Simulation summary

titanium monosilicide (Pnma, orthorhombic), Si lattice sites left vacant at random, defect concentration 24% on the Si sublattice, 12.0 per 100 sites overall, FM starting configuration, frozen lattice, orientationally averaged
functional: LDA + Kubo-Greenwood on PBEsol geometries
remark: may be somewhat high, as the method gives the perfect crystal a resistivity too; the host has few or slow carriers, so it may be off severalfold; the lattice partly rebuilt itself on relaxing; a cell changed shape, which a film might not allow; not fully relaxed; relaxed without spin
spin-up residual resistivity (spin parallel to the initial moments): 360 μΩ cm
residual electrical resistivity of the down-spin subband alone (initial moments taken as spin up): 360 μΩ cm

clausthalite (lead selenide), B in an interstitial position
functional: r2SCAN+rVV10 with HSE06 band edges + a hydrogenic model with r2SCAN's band mass
remark: a lower state may be missing; spin-orbit coupling matters here, and is left out; this method missed its lab check
transition level ε(+/0) measured from the VBM: 0.72 eV
transition level ε(+/0) measured down from the CBM: 0.00 eV

Ge (Fd-3m) with O on 3.12% of the Ge sites (1.4×10²¹ cm⁻³), periodic array of neutral dopants, at the undoped r2SCAN lattice, site symmetry mm2, no spin-orbit coupling, conduction band edge taken at L
functional: HSE06 on r2SCAN geometries
remark: not checked against measurements; the host is distorted throughout the cell; another form is close in energy, and other methods may prefer it; its carriers are neither clearly free nor bound
ΔE_C on doping, lowest sublevel of the split edge: -0.488 eV
fraction of conduction-band-edge spectral weight in the lowest of the split levels: 7 %
doping-induced energy shift of the second level from the bottom of the split CB edge manifold: -0.248 eV
spectral weight of the second-lowest level of the split conduction band edge: 21 %
shift ΔE of the third-lowest CBM-derived level upon doping: 0.135 eV
third-lowest split CB-edge level spectral weight: 24 %

purple plague (Fm3̄m, cubic), S interstitial migration, at the energy minimum S displaces one Au atom and sits on its lattice site
functional: r2SCAN+rVV10 + harmonic transition-state theory on rescaled r2SCAN geometries and vibrations
remark: not checked against measurements; the lowest interstitial has a host atom off its site, which may take a high barrier to reach; in the undisturbed crystal it would dissolve less, bind to vacancies more strongly and perhaps move faster; most of the impurity would be trapped at vacancies, so a measured diffusivity would be lower
log10 of the diffusion coefficient in m²/s at 100 °C: -17.4
log10 of the diffusion coefficient in m²/s at 400 °C: -12.2
log10 of the diffusion coefficient in m²/s at 800 °C: -9.8
activation energy for diffusion from the Arrhenius slope at 400 °C: 0.86 eV
log10 of the diffusion pre-exponential factor D_0 (m²/s) at 400 °C: -5.8

O vacancy plus F close to the interface between orthorhombic-phase Hf₀.₅Zr₀.₅O₂(100) and amorphous SiO₂, in o-Hf₀.₅Zr₀.₅O₂, 1.8 Å away from interface 2
functional: r2SCAN
remark: one site in one model; not checked against measurements
binding energy (positive if bound) relative to interstitial F 3.5 Å into the orthorhombic Hf0.5Zr0.5O2 (Fermi level at the VBM of orthorhombic Hf0.5Zr0.5O2): 3.37 eV
binding energy (positive if bound) relative to interstitial F 3.5 Å into the orthorhombic Hf0.5Zr0.5O2 (Fermi level at mid-gap of orthorhombic Hf0.5Zr0.5O2): 3.37 eV
binding energy (positive if bound) relative to interstitial F 3.5 Å into the orthorhombic Hf0.5Zr0.5O2 (Fermi level at the CBM of orthorhombic Hf0.5Zr0.5O2): 0.15 eV

boron ad-atom on a single freestanding sheet of 2H-phase MoTe₂
functional: HSE06
remark: the same atoms are lower as another defect; such values missed their lab check
transition level ε(+/0) measured from the VBM: 0.70 eV
transition level ε(+/0) measured down from the CBM: 0.87 eV
position of the +1/0 defect transition level relative to E_vac: -4.51 eV
transition level ε(0/-) measured from the VBM: 1.42 eV
transition level ε(0/-) measured down from the CBM: 0.15 eV
position of the 0/-1 defect transition level relative to E_vac: -3.80 eV

amorphous In-Ga-Zn-O (In:Ga:Zn = 3:2:1), H atom (neighbours Zn at 1.73 Å (which has 4 O), In at 1.99 Å (4 O); nearest O at 2.51 and 2.57 Å) at interstitial H (charge -1; as H on metal; nearest metals Zn at 1.7 Å, In at 2.0 Å, Ga at 3.0 Å, In at 3.3 Å and Zn at 3.4 Å)
functional: HSE06 on r2SCAN geometries
remark: such values missed their lab check, which had only other elements; a learned potential made the glass; usually not the lowest form at this charge; includes a lasting rearrangement of the glass
²H QCC (C_Q): 0.066 MHz
η_Q: 0.03

gallium arsenide, Fe on the Ga site, μ_tot(q = 0) = 5 μB, μ_tot(q = -1) = 4 μB
functional: HSE06
remark: such values missed their lab check
emission linewidth at 0 K for electron capture by the 0 charge state: 0.10 eV
FWHM at 0 K of the luminescence from hole capture by a centre of charge -1: 0.10 eV

a-HfO₂ (6.7 F/nm²), surface Hf atom (bonded to 4 O and 2 F, and to Cl of the adsorbate; 3.2 Å below the adsorbate-free surface's top heavy atom) beside intact adsorbed HfCl4, at a coverage of 0.84/nm²
functional: HSE06 ΔSCF on r2SCAN+rVV10 geometries
remark: its lab check passed, but had no case like this; one small patch, and a learned potential made the glass; the surface is metastable, as it has a lower form; a bond of the surface opens; less sure for a transition metal in a compound
binding energy offset of the hafnium 4f7/2 photoemission peak from the substrate's own peak: 0.84 eV

β-Si3N4(0001) with 6.0 Cl and 6.0 NH per nm², etch step (*N)SiCl3 + HF(g) → *NH + SiCl3F(g) (HF breaking the last Si-N back bond; once the site has reacted with 2 HCl), 1.50 nm² cell
functional: HSE06-D3(BJ)//r2SCAN+rVV10 with a ωB97M-V cluster correction
remark: r2SCAN+rVV10 missed its lab check on barriers; a higher saddle may lie on the way; includes the strain of a crowded layer
forward barrier from the adsorbed state: 0.93 eV
relative TS energy (separated reactants = 0): 0.72 eV
reverse activation energy relative to the adsorbed products: 2.71 eV
largest forward energy span between any two states of the reaction profile, including desorption: 0.93 eV

SiO₂ on (001)-oriented Si, Si atom (bonded to 4 O at 1.60 to 1.63 Å; bonded to the added O; 3.1 Å into the amorphous SiO2 from the interface) at a Si dangling bond (backed by three O) with added OH (charge 0; 2.6 Å into the amorphous SiO2 from the interface) in a stack
functional: HSE06
remark: one small model of the interface
q_IAO(Si) in the ground state: 1.83 e

rupture of the Si-N bond of Si(OH)F₂-NHSiH₃ (cluster model of silicon nitride) in aqueous solution by the anion HO₂⁻ with its O-O bond kept, 3 additional explicit H₂O, etchant at 1 mol L⁻¹, associative reaction path
functional: PBE0-D3(BJ)/SMD//B3LYP-D4
remark: this method missed its lab check; a deeper minimum may come first, from which it would be higher; ωB97M-V's Si-N barriers are far below those from measured etch rates
Δ‡G at 25 °C (greatest increase from the reactants or any preceding local minimum): 46.0 kJ/mol
per-bond log10 TST rate (rate in s⁻¹) for 1 M etchant at T = 25 °C: 4.7

bixbyite In2O3 (Ia-3), Mg on In's site next to N on O's site, charge +2, C1 symmetry, local vibrational mode: the 2nd highest of 2, in a phonon gap
functional: r2SCAN
remark: its lab check passed, but had no case like this; may lie within the host's longitudinal optical band
harmonic isotopic frequency shift on replacing ²⁴Mg with ²⁶Mg at the defect's Mg site: -0.3 cm^-1

a-InGaZnO₄ (cooling rate 3 K/ps), O atom (bonded to 1 In, 1 Ga and 2 Zn; 3.58 Å from the defect) at interstitial H (charge -1; as H on metal; nearest metals Zn at 1.6 Å, Ga at 1.7 Å, Zn at 3.0 Å, Ga at 3.2 Å and In at 3.3 Å)
functional: HSE06 on r2SCAN geometries
remark: such values missed their lab check; a learned potential made the glass; usually not the lowest form at this charge; the sign means little, as η is near 1
C_Q(¹⁷O): 3.08 MHz

amorphous In-Ga oxide (In:Ga = 3:1), O atom (neighbours In at 2.08 Å (which has 6 O), In at 2.09 Å (6 O), In at 2.19 Å (6 O); 2.63 Å from the defect) at interstitial H (charge -1; as H on metal; nearest metals In at 1.8 Å, Ga at 2.1 Å, In at 2.7 Å, In at 2.9 Å and In at 3.3 Å)
functional: LAK ΔSCF on r2SCAN geometries
remark: not checked against measurements; a learned potential made the glass; usually not the lowest form at this charge; without the cell's charged background, about 0.2 eV higher per unit of positive charge
XPS chemical shift ΔE_b of the O 1s level relative to its mean in the defect-free film: -0.94 eV

interstitial Pd inside the layer in free-standing monolayer 2H-MoSe2
functional: HSE06
remark: the same atoms are lower as another defect; such values missed their lab check
transition level ε(0/-) measured from the VBM: 1.61 eV
transition level ε(0/-) measured down from the CBM: 0.37 eV
position of the 0/-1 defect transition level relative to E_vac: -4.12 eV

gaseous SiCl3(OPh), name: trichloro(phenoxy)silane
functional: binary-encounter-Bethe (BEB) theory on Hartree-Fock orbitals with an ωB97M-V threshold
remark: this method missed its lab check
peak electron-impact total ionization cross section (TICS): 23.9 Å²

hydrogen-passivated Ge(100)-2×1 surface with one hydrogen atom on each dimer atom, etch step (*Ge)2(*GeH)GeCl + H2O(g) → (*Ge)2GeCl(OH) + *GeH2 (H2O breaking the Ge-Ge dimer bond), A_cell = 1.28 nm²
functional: rev-vdW-DF2//r2SCAN+rVV10
remark: r2SCAN+rVV10 missed its lab check on barriers
forward barrier from the adsorbed state: 1.14 eV
relative TS energy (separated reactants = 0): 0.85 eV
reverse barrier height: 0.85 eV

reaction SiH₂I₂* → SiH₂I* + I* on Si-terminated Mo₃Si(110) precovered with 3.0 CO per nm², slab cell with a surface area of 1.35 nm²
functional: RPBE//rev-vdW-DF2
remark: it may split as it lands
activation energy from the adsorbed reactant: 0.20 eV

P incorporated interstitially just under the mixed Al–Ni termination of NiAl(110), 1.4 P/nm², most stable site at a depth of 2.15–4.3 Å
functional: rev-vdW-DF2
remark: a host atom moved far off its site; metastable, as a structure with a displaced host atom lies lower
maximum host-atom displacement: 1.48 Å
host deformation energy: 3.84 eV

amorphous In-Ga-Zn oxide (In:Ga:Zn = 4:1:1), In atom (bonded to 6 O; 3.54 Å from the defect) at an O vacancy holding one H (charge +1; as H on metal; the missing O was bonded to 2 In and 1 Ga; nearest metals Ga at 1.7 Å, In at 2.4 Å, In at 2.6 Å, In at 3.3 Å and In at 3.6 Å)
functional: r2SCAN
remark: such values missed their lab check, which had only other elements; a learned potential made the glass
C_Q (e²qQ/h) of ¹¹⁵In: 88 MHz
η_Q: 0.17

hydroxylated (001) surface of anatase TiO₂ with 4.7 terminal OH groups per nm², C atom (in C12H21O2Ti; bonded to 3 C and Ti; one of 5 alike) of the adsorbed product of the step O-H* + Ti(C5Me5)(OMe)3 → O-Ti(C5Me5)(OMe)2* + MeOH, at a coverage of 0.78/nm²
functional: PBEsol ΔSCF on r2SCAN+rVV10 geometries
remark: not checked against measurements; the real surface's full reconstruction is left out; the product may have lower forms
core-level C 1s binding-energy shift (relative to C bonded to 3 C and Ti in gaseous Ti(C5Me5)(OMe)3): 0.17 eV

zirconium silicate (I4₁/amd, tetragonal), complex of Al on the Si site and Al on the Si site, charge -1, spin 1/2, about Cs symmetry, nucleus: Al with 4 O at 1.70 to 1.81 Å, part of the defect, 1.81 Å from the atom with the most spin
functional: HSE06
remark: this charge is never the stable one
Voronoi atomic spin population ρ: -0.005 electrons
PAW-sphere s spin population of the atom: -0.003 electrons
p contribution to the site's PAW-sphere spin magnetisation: -0.006 electrons

amorphous In-Ga-Zn-O (In:Ga:Zn = 1:2:1), O atom (neighbours Ga at 1.85 Å (which has 4 O), Ga at 1.92 Å (5 O), In at 2.06 Å (4 O)), defect-free, melt-quenched sample 6, broadened by 1 eV, energy scale aligned to the experimental peak of ZnO
functional: r2SCAN with half a core hole
remark: such values missed their lab check; a learned potential made the glass
X-ray absorption onset E_onset at the O K edge (0.25 Mb criterion): 532.54 eV
O K-edge absorption centroid position in the 528–548 eV window: 539.17 eV
photon energy of the 1st of 4 absorption maxima at the oxygen K edge: 534.8 eV
E_peak (O K-edge XAS, 2nd of 4 peaks): 537.3 eV
photon energy at the 3rd of 4 O K-edge absorption maxima: 540.6 eV
O K-edge XAS peak position (4th of 4 peaks): 545.0 eV